Relaxed structures from a DFT study of the reaction Si-N-H* + TaCl5 → Si-N-TaCl4* + HCl (next cycle's ligand exchange; following N-H* + SiCl4 → N-SiCl3* + HCl and then N-SiCl3* + NH3 → N-SiCl2(NH2)* + HCl and then N-SiCl2(NH2)* + NH3 → N-SiCl(NH2)2* + HCl and then N-SiCl(NH2)2* + NH3 → N-Si(NH2)3* + HCl; the grafted Si is bonded to one NH of the surface) on β-Si3N4(0001) with 6.0 NH2 and 6.0 NH per nm²

They can include metastable forms, forms that only their symmetry keeps from distorting, and reference structures, such as a clean host or a free molecule. Many lattices were held, and may come from another functional. Learned potentials proposed many of the starting structures, and made any amorphous part.

A slab (5 Cl, 50 H, 72 N, 46 Si and 1 Ta atoms), relaxed in r2SCAN+rVV10 with the first 60 atoms held:
174
Lattice="13.1581 0 0 -6.5791 11.3953 0 0 0 27.5" pbc="T T F"
H 10.907 0.976 6
H 6.859 1.361 6
H 1.971 1.461 6
H 4.328 4.775 6
H 0.28 5.159 6
H 8.55 5.26 6
H -2.251 8.573 6
H 6.859 8.958 6
H 1.971 9.058 6
H 4.546 1.866 6.36
H -0.657 2.727 6.36
H 9.268 3.005 6.359
H -2.033 5.664 6.36
H 5.922 6.525 6.36
H 2.69 6.803 6.359
H 4.546 9.463 6.36
H -0.657 10.323 6.36
H -3.89 10.602 6.359
N 8.772 0 7.197
Si 10.487 0.212 7.197
Si 7.731 1.378 7.197
Si 1.52 2.207 7.197
N -0.203 2.392 7.197
N 4.609 2.426 7.197
N 8.752 2.779 7.197
N 2.193 3.798 7.197
Si 3.908 4.011 7.197
Si 1.152 5.177 7.197
Si 8.099 6.006 7.197
N -1.97 6.225 7.197
N 6.376 6.19 7.197
N 2.173 6.577 7.197
N -4.386 7.597 7.197
Si -2.672 7.809 7.197
Si 7.731 8.975 7.197
Si 1.52 9.804 7.197
N -0.203 9.989 7.197
N 4.609 10.023 7.197
N -4.406 10.375 7.197
N 4.386 0 8.649
N 10.985 1.02 8.649
N 1.97 1.372 8.649
N 6.782 1.406 8.649
Si 5.059 1.591 8.649
Si -1.152 2.42 8.649
Si 9.251 3.586 8.649
N -2.193 3.798 8.649
N 4.406 4.818 8.649
N 0.203 5.205 8.649
N 8.549 5.171 8.649
Si -1.52 5.39 8.649
Si 5.427 6.218 8.649
Si 2.672 7.384 8.649
N 4.386 7.597 8.649
N -2.173 8.617 8.649
N 1.97 8.969 8.649
N 6.782 9.003 8.649
Si 5.059 9.188 8.649
Si -1.152 10.017 8.649
Si -3.908 11.183 8.649
Si 10.492 0.201 10.102
Si 7.734 1.388 10.104
Si 1.504 2.208 10.101
N -0.22 2.392 10.094
N 4.615 2.414 10.091
N 8.762 2.788 10.094
N 2.192 3.799 10.13
Si 3.912 3.998 10.1
Si 1.161 5.192 10.103
Si 8.087 6.011 10.099
N -1.959 6.214 10.093
N 6.361 6.188 10.093
N 2.182 6.596 10.1
N -4.384 7.599 10.124
Si -2.664 7.798 10.101
Si 7.739 8.987 10.1
Si 1.504 9.803 10.107
N -0.22 9.99 10.097
N 4.615 10.009 10.095
N -4.403 10.391 10.093
N 2.191 11.394 10.135
Si 5.066 1.584 11.549
Si 9.26 3.612 11.539
N 8.542 5.18 11.549
N 4.375 0 11.638
N 10.99 1.001 11.556
N 1.94 1.376 11.557
N 6.79 1.427 11.562
Si -1.164 2.407 11.555
N -2.183 3.805 11.636
N 4.41 4.798 11.555
N 0.223 5.232 11.559
Si -1.496 5.391 11.552
Si 5.418 6.202 11.554
Si 2.669 7.405 11.563
N 4.389 7.595 11.649
N -2.165 8.597 11.554
N 1.944 8.977 11.575
N 6.798 9.008 11.553
Si 5.081 9.181 11.551
Si -1.172 10.009 11.554
Si -3.924 11.198 11.556
N -0.165 2.43 12.942
N 4.519 2.431 12.929
N 8.772 2.735 12.914
N 6.423 6.202 12.933
N -2.01 6.25 12.935
N -0.165 10.048 12.932
N 4.572 10.052 12.927
N -4.413 10.318 12.936
Si 10.479 0.223 13.025
Si 7.726 1.393 13.024
Si 1.529 2.213 13.021
Si 3.891 4.021 13.016
Si 1.145 5.169 13.026
Si 8.118 6.003 13.014
N 2.192 6.529 12.959
Si -2.678 7.821 13.019
Si 7.725 8.949 13.02
Si 1.522 9.833 13.029
N 8.771 0.022 13.176
N 2.186 3.803 13.177
N -4.38 7.587 13.166
H 4.025 1.802 13.569
H -0.493 3.123 13.616
H -2.388 5.613 13.634
H 2.988 6.404 13.592
H 6.092 6.89 13.614
H -3.656 10.277 13.62
H 9.319 3.001 13.723
H 4.295 9.419 13.673
H -0.551 10.641 13.665
H 5.871 1.965 14.266
H 1.889 7.97 14.343
N 2.103 1.379 14.414
N 6.732 1.446 14.432
N 4.332 4.926 14.416
N 0.142 5.102 14.43
N 8.639 5.159 14.441
N -2.251 8.718 14.417
N 6.747 8.83 14.424
N 11.038 0.888 14.524
H 12.007 1.191 14.479
H 5.312 5.145 14.541
N 1.945 8.982 14.479
H 1.813 0.423 14.562
H -0.505 5.865 14.58
H -1.285 8.931 14.615
H 8.111 4.331 14.689
H 6.044 9.509 14.665
H 10.503 1.638 14.945
H 7.147 1.825 15.282
H 2.111 1.905 15.278
H 3.924 4.587 15.279
H 0.628 4.861 15.284
H 8.714 5.756 15.257
H -2.757 8.516 15.268
H 7.192 8.46 15.252
H 7.561 0.05 15.648
H 4.531 10.476 15.838
Si 2.444 9.572 15.981
N 4.125 9.631 16.25
N 1.721 11.143 16.292
H 8.964 0.513 16.357
Cl -1.042 10.315 16.981
H 0.849 8.249 17.209
H 4.433 9.567 17.213
N 1.672 8.821 17.361
Cl 7.428 1.931 17.741
H 2.224 8.388 18.093
Ta 0.754 10.914 18.369
Cl 2.961 11.105 19.104
Cl 0.427 9.098 19.887
Cl 5.989 0.545 19.967

A slab (5 Cl, 50 H, 72 N, 46 Si and 1 Ta atoms), relaxed in r2SCAN+rVV10 with the first 60 atoms held:
174
Lattice="13.1581 0 0 -6.5791 11.3953 0 0 0 27.5" pbc="T T F"
H 10.907 0.976 6
H 6.859 1.361 6
H 1.971 1.461 6
H 4.328 4.775 6
H 0.28 5.159 6
H 8.55 5.26 6
H -2.251 8.573 6
H 6.859 8.958 6
H 1.971 9.058 6
H 4.546 1.866 6.36
H -0.657 2.727 6.36
H 9.268 3.005 6.359
H -2.033 5.664 6.36
H 5.922 6.525 6.36
H 2.69 6.803 6.359
H 4.546 9.463 6.36
H -0.657 10.323 6.36
H -3.89 10.602 6.359
N 8.772 0 7.197
Si 10.487 0.212 7.197
Si 7.731 1.378 7.197
Si 1.52 2.207 7.197
N -0.203 2.392 7.197
N 4.609 2.426 7.197
N 8.752 2.779 7.197
N 2.193 3.798 7.197
Si 3.908 4.011 7.197
Si 1.152 5.177 7.197
Si 8.099 6.006 7.197
N -1.97 6.225 7.197
N 6.376 6.19 7.197
N 2.173 6.577 7.197
N -4.386 7.597 7.197
Si -2.672 7.809 7.197
Si 7.731 8.975 7.197
Si 1.52 9.804 7.197
N -0.203 9.989 7.197
N 4.609 10.023 7.197
N -4.406 10.375 7.197
N 4.386 0 8.649
N 10.985 1.02 8.649
N 1.97 1.372 8.649
N 6.782 1.406 8.649
Si 5.059 1.591 8.649
Si -1.152 2.42 8.649
Si 9.251 3.586 8.649
N -2.193 3.798 8.649
N 4.406 4.818 8.649
N 0.203 5.205 8.649
N 8.549 5.171 8.649
Si -1.52 5.39 8.649
Si 5.427 6.218 8.649
Si 2.672 7.384 8.649
N 4.386 7.597 8.649
N -2.173 8.617 8.649
N 1.97 8.969 8.649
N 6.782 9.003 8.649
Si 5.059 9.188 8.649
Si -1.152 10.017 8.649
Si -3.908 11.183 8.649
N 8.77 -0.001 10.139
Si 10.491 0.202 10.101
Si 7.735 1.391 10.107
Si 1.503 2.21 10.1
N -0.22 2.396 10.092
N 4.617 2.414 10.092
N 8.759 2.791 10.099
N 2.191 3.801 10.13
Si 3.912 3.999 10.101
Si 1.159 5.194 10.104
Si 8.088 6.007 10.103
N -1.959 6.214 10.092
N 6.361 6.187 10.093
N 2.182 6.597 10.101
N -4.384 7.597 10.121
Si -2.665 7.796 10.097
Si 7.739 8.984 10.099
Si 1.505 9.804 10.105
N -0.218 9.99 10.094
N 4.611 10.008 10.092
N -4.404 10.391 10.092
N 10.989 1.006 11.549
N -2.168 8.602 11.545
N 6.794 9.007 11.548
Si 5.079 9.179 11.545
Si -1.172 10.01 11.548
N 4.375 0 11.64
N 1.945 1.38 11.554
N 6.791 1.417 11.565
Si 5.069 1.583 11.551
Si -1.167 2.413 11.551
Si 9.25 3.608 11.557
N -2.189 3.807 11.641
N 4.41 4.798 11.556
N 0.222 5.237 11.562
N 8.537 5.179 11.555
Si -1.5 5.393 11.556
Si 5.422 6.201 11.556
Si 2.672 7.404 11.564
N 4.39 7.592 11.647
N 1.947 8.977 11.573
Si -3.925 11.199 11.555
N -0.157 2.445 12.928
N 4.527 2.432 12.933
N 8.751 2.736 12.935
N 6.422 6.196 12.939
N -2.01 6.259 12.936
N -0.16 10.047 12.925
N 4.567 10.054 12.912
N -4.423 10.326 12.935
Si 10.493 0.234 13.025
Si 7.72 1.381 13.036
Si 1.532 2.221 13.013
Si 3.898 4.021 13.016
Si 1.145 5.174 13.029
Si 8.118 5.998 13.029
N 2.189 6.541 12.97
Si -2.692 7.826 13.002
Si 7.716 8.954 13.017
Si 1.528 9.84 13.019
N 8.783 0.019 13.202
N 2.192 3.81 13.177
N 8.768 7.595 13.153
H 4.038 1.805 13.578
H -0.492 3.134 13.603
H -2.444 5.626 13.61
H 2.989 6.407 13.596
H 6.08 6.868 13.627
H -3.666 10.279 13.619
H -0.542 10.653 13.648
H 9.35 2.888 13.741
H 4.355 9.434 13.687
H 5.894 1.935 14.333
H 12.007 1.305 14.436
N 2.098 1.384 14.413
N 4.342 4.92 14.425
N 0.142 5.095 14.426
N 8.701 5.223 14.446
H 1.878 7.988 14.384
N -2.264 8.744 14.395
N 6.736 8.848 14.427
H 1.788 0.43 14.544
N 11.069 0.924 14.484
N 6.736 1.38 14.469
N 1.928 9.004 14.496
H 5.329 5.105 14.555
H -0.561 5.805 14.575
H -1.283 8.9 14.581
H 6.09 9.573 14.7
H 8.412 4.312 14.777
H 10.47 1.509 15.071
H 7.28 1.839 15.211
H 8.872 5.832 15.234
H 7.186 8.444 15.238
H -2.751 8.485 15.242
H 2.046 1.908 15.277
H 3.935 4.548 15.275
H 0.58 4.792 15.284
H 4.39 10.798 15.615
H 0.631 11.295 15.826
Si 2.418 9.665 15.96
N 4.062 9.989 16.181
Cl 9.049 2.464 16.545
N 1.387 11.033 16.487
H 8.494 0.568 16.592
H 1.287 7.877 17.119
H 4.364 10.139 17.138
Cl -1.075 9.42 17.267
N 1.915 8.642 17.35
H 2.671 8.264 17.914
Ta 0.727 10.327 18.423
Cl 6.245 0.84 19.011
Cl 2.818 10.969 19.18
Cl 0.435 8.841 20.162

A slab (5 Cl, 50 H, 72 N, 46 Si and 1 Ta atoms), relaxed in r2SCAN+rVV10 with the first 60 atoms held:
174
Lattice="13.1581 0 0 -6.5791 11.3953 0 0 0 27.5" pbc="T T F"
H 10.907 0.976 6
H 6.859 1.361 6
H 1.971 1.461 6
H 4.328 4.775 6
H 0.28 5.159 6
H 8.55 5.26 6
H -2.251 8.573 6
H 6.859 8.958 6
H 1.971 9.058 6
H 4.546 1.866 6.36
H -0.657 2.727 6.36
H 9.268 3.005 6.359
H -2.033 5.664 6.36
H 5.922 6.525 6.36
H 2.69 6.803 6.359
H 4.546 9.463 6.36
H -0.657 10.323 6.36
H -3.89 10.602 6.359
N 8.772 0 7.197
Si 10.487 0.212 7.197
Si 7.731 1.378 7.197
Si 1.52 2.207 7.197
N -0.203 2.392 7.197
N 4.609 2.426 7.197
N 8.752 2.779 7.197
N 2.193 3.798 7.197
Si 3.908 4.011 7.197
Si 1.152 5.177 7.197
Si 8.099 6.006 7.197
N -1.97 6.225 7.197
N 6.376 6.19 7.197
N 2.173 6.577 7.197
N -4.386 7.597 7.197
Si -2.672 7.809 7.197
Si 7.731 8.975 7.197
Si 1.52 9.804 7.197
N -0.203 9.989 7.197
N 4.609 10.023 7.197
N -4.406 10.375 7.197
N 4.386 0 8.649
N 10.985 1.02 8.649
N 1.97 1.372 8.649
N 6.782 1.406 8.649
Si 5.059 1.591 8.649
Si -1.152 2.42 8.649
Si 9.251 3.586 8.649
N -2.193 3.798 8.649
N 4.406 4.818 8.649
N 0.203 5.205 8.649
N 8.549 5.171 8.649
Si -1.52 5.39 8.649
Si 5.427 6.218 8.649
Si 2.672 7.384 8.649
N 4.386 7.597 8.649
N -2.173 8.617 8.649
N 1.97 8.969 8.649
N 6.782 9.003 8.649
Si 5.059 9.188 8.649
Si -1.152 10.017 8.649
Si -3.908 11.183 8.649
Si 10.491 0.202 10.101
Si 7.736 1.39 10.107
Si 1.504 2.209 10.101
N -0.22 2.396 10.092
N 4.617 2.414 10.093
N 8.759 2.791 10.097
N 2.191 3.8 10.132
Si 3.912 3.999 10.102
Si 1.158 5.192 10.104
Si 8.087 6.007 10.103
N -1.959 6.213 10.094
N 6.361 6.187 10.093
N 2.183 6.593 10.098
N -4.384 7.596 10.124
Si -2.664 7.797 10.099
Si 7.74 8.985 10.1
Si 1.504 9.804 10.103
N -0.219 9.988 10.094
N 4.614 10.01 10.092
N -4.402 10.39 10.092
N 2.191 11.393 10.137
N 10.987 1.008 11.548
N -2.167 8.601 11.548
N 6.796 9.007 11.549
Si 5.081 9.184 11.547
N 1.947 1.378 11.554
N 6.792 1.414 11.562
Si 5.071 1.583 11.553
Si -1.167 2.413 11.552
Si 9.246 3.604 11.558
N -2.192 3.805 11.646
N 4.409 4.801 11.557
N 0.22 5.236 11.562
N 8.534 5.177 11.556
Si -1.503 5.392 11.559
Si 5.421 6.204 11.555
Si 2.675 7.402 11.558
N 4.391 7.596 11.647
N 1.948 8.972 11.566
Si -1.168 10.008 11.553
Si -3.921 11.198 11.556
N -2.2 11.394 11.643
N -0.156 2.443 12.928
N 4.536 2.439 12.932
N 8.745 2.728 12.934
N 6.419 6.204 12.939
N -2.013 6.259 12.941
N -0.156 10.038 12.931
N 4.574 10.065 12.914
N -4.419 10.322 12.935
Si 10.487 0.241 13.024
Si 7.712 1.371 13.038
Si 1.535 2.216 13.015
Si 3.898 4.02 13.017
Si 1.145 5.169 13.027
Si 8.115 5.997 13.027
N 2.196 6.53 12.96
Si -2.692 7.828 13.008
Si 7.717 8.954 13.019
Si 1.534 9.832 13.012
N 8.781 0.011 13.203
N 2.192 3.806 13.181
N 8.767 7.591 13.163
H 4.082 1.807 13.596
H -0.49 3.136 13.599
H -2.437 5.625 13.62
H 2.999 6.391 13.582
H 6.083 6.887 13.621
H -3.662 10.275 13.62
H -0.503 10.704 13.622
H 9.389 2.841 13.71
H 4.348 9.441 13.682
H 1.89 7.94 14.291
N 2.094 1.379 14.417
H 5.953 1.987 14.411
N 4.341 4.925 14.427
N 0.148 5.107 14.43
N 8.678 5.19 14.442
N -2.267 8.756 14.395
N 6.733 8.852 14.43
H 1.781 0.426 14.546
N 11.026 0.973 14.474
N 6.719 1.321 14.453
H 11.949 1.385 14.473
H 5.328 5.125 14.534
N 1.968 8.951 14.451
H -0.542 5.827 14.59
H -1.285 8.933 14.556
H 8.328 4.281 14.712
H 6.094 9.587 14.694
H 10.388 1.445 15.118
H 7.197 8.475 15.246
H 7.298 1.558 15.267
H 2.038 1.903 15.28
H 3.968 4.529 15.282
H 0.579 4.779 15.282
H 8.778 5.776 15.26
H -2.722 8.469 15.251
H 4.319 10.844 15.566
Si 2.446 9.517 15.952
H 0.444 10.841 16.085
N 4.035 10.042 16.164
N 1.255 10.652 16.682
H 8.27 0.236 16.838
Cl 8.925 2.051 16.783
H 1.682 7.448 16.928
H 4.287 10.283 17.117
N 2.185 8.278 17.23
Cl -0.842 8.494 17.296
H 3.038 7.977 17.694
Ta 0.802 9.596 18.528
Cl 2.782 10.508 19.293
Cl -0.569 11.194 19.36
Cl 0.835 7.922 20.109

A slab (5 Cl, 50 H, 72 N, 46 Si and 1 Ta atoms), relaxed in r2SCAN+rVV10 with the first 60 atoms held:
174
Lattice="13.1581 0 0 -6.5791 11.3953 0 0 0 27.5" pbc="T T F"
H 10.907 0.976 6
H 6.859 1.361 6
H 1.971 1.461 6
H 4.328 4.775 6
H 0.28 5.159 6
H 8.55 5.26 6
H -2.251 8.573 6
H 6.859 8.958 6
H 1.971 9.058 6
H 4.546 1.866 6.36
H -0.657 2.727 6.36
H 9.268 3.005 6.359
H -2.033 5.664 6.36
H 5.922 6.525 6.36
H 2.69 6.803 6.359
H 4.546 9.463 6.36
H -0.657 10.323 6.36
H -3.89 10.602 6.359
N 8.772 0 7.197
Si 10.487 0.212 7.197
Si 7.731 1.378 7.197
Si 1.52 2.207 7.197
N -0.203 2.392 7.197
N 4.609 2.426 7.197
N 8.752 2.779 7.197
N 2.193 3.798 7.197
Si 3.908 4.011 7.197
Si 1.152 5.177 7.197
Si 8.099 6.006 7.197
N -1.97 6.225 7.197
N 6.376 6.19 7.197
N 2.173 6.577 7.197
N -4.386 7.597 7.197
Si -2.672 7.809 7.197
Si 7.731 8.975 7.197
Si 1.52 9.804 7.197
N -0.203 9.989 7.197
N 4.609 10.023 7.197
N -4.406 10.375 7.197
N 4.386 0 8.649
N 10.985 1.02 8.649
N 1.97 1.372 8.649
N 6.782 1.406 8.649
Si 5.059 1.591 8.649
Si -1.152 2.42 8.649
Si 9.251 3.586 8.649
N -2.193 3.798 8.649
N 4.406 4.818 8.649
N 0.203 5.205 8.649
N 8.549 5.171 8.649
Si -1.52 5.39 8.649
Si 5.427 6.218 8.649
Si 2.672 7.384 8.649
N 4.386 7.597 8.649
N -2.173 8.617 8.649
N 1.97 8.969 8.649
N 6.782 9.003 8.649
Si 5.059 9.188 8.649
Si -1.152 10.017 8.649
Si -3.908 11.183 8.649
Si 10.493 0.201 10.102
Si 7.737 1.387 10.102
Si 1.504 2.208 10.102
N -0.221 2.393 10.096
N 4.618 2.414 10.095
N 8.761 2.79 10.097
N 2.192 3.799 10.13
Si 3.913 3.998 10.102
Si 1.159 5.189 10.102
Si 8.087 6.011 10.099
N -1.96 6.212 10.096
N 6.362 6.189 10.094
N 2.183 6.59 10.096
N -4.385 7.6 10.125
Si -2.665 7.798 10.1
Si 7.739 8.988 10.101
Si 1.506 9.803 10.101
N -0.218 9.989 10.092
N 4.616 10.009 10.095
N -4.402 10.391 10.093
N 2.193 11.393 10.129
Si 9.248 3.611 11.549
N -2.17 8.604 11.548
Si -1.169 10.01 11.548
N 4.381 0.003 11.641
N 10.987 1.003 11.556
N 1.949 1.377 11.555
N 6.794 1.414 11.554
Si 5.076 1.587 11.556
Si -1.164 2.408 11.56
N 4.412 4.8 11.557
N 0.22 5.224 11.559
N 8.541 5.186 11.552
Si -1.5 5.392 11.561
Si 5.421 6.202 11.556
Si 2.672 7.398 11.556
N 4.39 7.594 11.649
N 1.952 8.97 11.56
N 6.796 9.012 11.554
Si 5.078 9.181 11.553
Si -3.916 11.199 11.555
N -2.191 3.803 11.656
N -0.155 2.422 12.941
N 4.576 2.448 12.945
N 8.722 2.743 12.924
N 6.424 6.209 12.939
N -2.006 6.268 12.941
N -0.159 10.034 12.922
N 4.568 10.052 12.931
N -4.411 10.325 12.936
Si 10.475 0.222 13.024
Si 7.714 1.367 13.023
Si 1.541 2.205 13.021
Si 3.905 4.017 13.02
Si 1.149 5.155 13.021
Si 8.121 6.012 13.017
N 2.19 6.521 12.951
Si -2.681 7.839 13.017
Si 7.722 8.961 13.019
Si 1.531 9.827 13.005
N 8.772 0.012 13.159
N 2.2 3.795 13.173
N -4.384 7.599 13.17
H 4.153 1.815 13.626
H -0.485 3.111 13.619
H 2.984 6.402 13.587
H 6.087 6.892 13.62
H -3.651 10.273 13.618
H -0.515 10.689 13.618
H 9.295 2.974 13.726
H -2.372 5.636 13.651
H 4.248 9.426 13.665
H 1.829 7.947 14.256
N 2.111 1.378 14.421
N 4.33 4.932 14.427
N 0.157 5.079 14.426
N 8.656 5.179 14.442
N -2.261 8.767 14.408
N 1.971 8.948 14.437
N 6.727 8.883 14.431
N 11.011 0.908 14.519
H 11.981 1.204 14.508
N 6.756 1.285 14.453
H 1.817 0.421 14.565
H 6.07 2.01 14.615
H 5.31 5.149 14.55
H -0.49 5.83 14.624
H -1.273 8.911 14.575
H 6.112 9.663 14.621
H 8.146 4.346 14.705
H 10.455 1.646 14.931
H 8.767 5.782 15.248
H 7.272 1.074 15.3
H 2.088 1.907 15.282
H 3.927 4.577 15.285
H 0.605 4.755 15.273
H -2.689 8.421 15.26
H 7.231 8.617 15.268
H 3.452 11.087 15.892
Si 1.701 9.451 16.03
H -0.528 10.469 16.299
N 2.716 10.705 16.484
N 0.076 9.7 16.575
H 1.729 7.123 16.736
Cl -1.237 6.78 17.013
N 1.793 8.05 17.151
H 2.581 11.217 17.342
H 2.57 8.041 17.805
Cl 6.508 1.597 17.935
Ta -0.216 8.569 18.164
H 6.869 0.534 18.605
Cl -2.223 9.497 18.755
Cl 1.007 10.126 19.537
Cl 0.518 6.964 19.725

A slab (5 Cl, 50 H, 72 N, 46 Si and 1 Ta atoms), relaxed in r2SCAN+rVV10 with the first 60 atoms held:
174
Lattice="13.1581 0 0 -6.5791 11.3953 0 0 0 27.5" pbc="T T F"
H 10.907 0.976 6
H 6.859 1.361 6
H 1.971 1.461 6
H 4.328 4.775 6
H 0.28 5.159 6
H 8.55 5.26 6
H -2.251 8.573 6
H 6.859 8.958 6
H 1.971 9.058 6
H 4.546 1.866 6.36
H -0.657 2.727 6.36
H 9.268 3.005 6.359
H -2.033 5.664 6.36
H 5.922 6.525 6.36
H 2.69 6.803 6.359
H 4.546 9.463 6.36
H -0.657 10.323 6.36
H -3.89 10.602 6.359
N 8.772 0 7.197
Si 10.487 0.212 7.197
Si 7.731 1.378 7.197
Si 1.52 2.207 7.197
N -0.203 2.392 7.197
N 4.609 2.426 7.197
N 8.752 2.779 7.197
N 2.193 3.798 7.197
Si 3.908 4.011 7.197
Si 1.152 5.177 7.197
Si 8.099 6.006 7.197
N -1.97 6.225 7.197
N 6.376 6.19 7.197
N 2.173 6.577 7.197
N -4.386 7.597 7.197
Si -2.672 7.809 7.197
Si 7.731 8.975 7.197
Si 1.52 9.804 7.197
N -0.203 9.989 7.197
N 4.609 10.023 7.197
N -4.406 10.375 7.197
N 4.386 0 8.649
N 10.985 1.02 8.649
N 1.97 1.372 8.649
N 6.782 1.406 8.649
Si 5.059 1.591 8.649
Si -1.152 2.42 8.649
Si 9.251 3.586 8.649
N -2.193 3.798 8.649
N 4.406 4.818 8.649
N 0.203 5.205 8.649
N 8.549 5.171 8.649
Si -1.52 5.39 8.649
Si 5.427 6.218 8.649
Si 2.672 7.384 8.649
N 4.386 7.597 8.649
N -2.173 8.617 8.649
N 1.97 8.969 8.649
N 6.782 9.003 8.649
Si 5.059 9.188 8.649
Si -1.152 10.017 8.649
Si -3.908 11.183 8.649
Si 10.491 0.202 10.102
Si 7.737 1.385 10.103
Si 1.504 2.206 10.104
N -0.221 2.392 10.097
N 4.619 2.413 10.098
N 8.759 2.789 10.094
N 2.193 3.797 10.132
Si 3.914 3.997 10.103
Si 1.158 5.187 10.101
Si 8.087 6.011 10.099
N -1.962 6.213 10.094
N 6.361 6.19 10.095
N 2.183 6.587 10.09
N -4.383 7.599 10.128
Si -2.663 7.8 10.103
Si 7.741 8.987 10.099
Si 1.504 9.801 10.102
N -0.22 9.988 10.095
N 4.618 10.011 10.092
N -4.398 10.39 10.095
N 2.193 11.391 10.129
Si 9.243 3.606 11.548
Si 2.673 7.399 11.544
Si 5.082 9.184 11.547
N 10.983 1.006 11.555
N 1.95 1.374 11.557
N 6.798 1.41 11.558
Si 5.081 1.588 11.562
Si -1.166 2.408 11.56
N 4.412 4.801 11.558
N 0.212 5.218 11.554
N 8.537 5.183 11.55
Si -1.508 5.387 11.555
Si 5.421 6.204 11.557
N -2.168 8.602 11.558
N 1.947 8.967 11.557
N 6.798 9.008 11.552
Si -1.163 10.009 11.558
Si -3.913 11.198 11.558
N 4.384 0.003 11.652
N 10.962 3.8 11.652
N 4.391 7.597 11.652
N -0.158 2.422 12.942
N 8.721 2.737 12.923
N 6.424 6.205 12.943
N -2.022 6.255 12.936
N 2.203 6.49 12.919
N -0.155 10.028 12.936
N 4.58 10.065 12.919
N -4.412 10.322 12.939
Si 10.474 0.228 13.024
Si 7.716 1.359 13.03
Si 1.537 2.201 13.024
N 4.585 2.456 12.951
Si 3.9 4.018 13.019
Si 1.142 5.143 13.012
Si 8.121 6.004 13.018
Si -2.685 7.829 13.023
Si 7.718 8.959 13.02
Si 1.539 9.817 13.022
N 8.774 0.003 13.167
N 2.196 3.789 13.173
N 8.767 7.596 13.185
H 3 6.363 13.547
H 4.174 1.823 13.639
H -0.487 3.103 13.628
H -2.418 5.618 13.628
H 6.078 6.863 13.641
H 4.247 9.429 13.637
H -3.657 10.279 13.626
H -0.494 10.708 13.618
H 9.324 2.939 13.711
H 1.838 7.878 14.076
N 2.104 1.381 14.432
N 4.311 4.94 14.437
N 0.149 5.104 14.423
N 8.68 5.163 14.428
N -2.242 8.731 14.423
N 2.004 8.856 14.365
N 6.703 8.926 14.431
N 10.992 0.915 14.522
H 11.954 1.234 14.536
N 6.769 1.272 14.46
H -0.508 5.867 14.523
H -1.267 8.969 14.548
H 1.801 0.429 14.585
H 5.297 5.119 14.587
H 6.201 9.789 14.612
H 6.103 1.995 14.687
H 8.178 4.316 14.662
H 10.408 1.613 14.963
H 8.694 5.765 15.243
H 7.228 0.88 15.273
H 2.057 1.923 15.285
H 3.904 4.557 15.285
H 0.673 4.982 15.282
H -2.686 8.455 15.289
H 7.199 8.643 15.27
H 3.771 6.994 15.748
H 4.675 8.332 15.652
H 3.351 11.058 15.921
Si 2.399 8.909 16.006
N 3.925 7.901 16.206
N 2.707 10.505 16.49
H 0.276 8.128 16.622
Cl 6.49 6.275 16.792
N 1.247 7.999 16.865
H 2.872 10.68 17.473
H 1.354 7.771 17.842
Cl 6.069 9.401 17.791
Cl 3.522 5.533 18.073
Ta 4.938 7.392 18.175
Cl 3.308 8.586 19.349
Cl 6.066 6.772 20.07
